Computed values

1. Ca2AlMoO6 (P21/c): r²SCAN+U net magnetic moment 0.10 μB/atom
2. BaBi<sub>4</sub>Cu<sub>3</sub>O<sub>12</sub> (Im-3, No. 204): r²SCAN+U net magnetic moment 0.00 μB/atom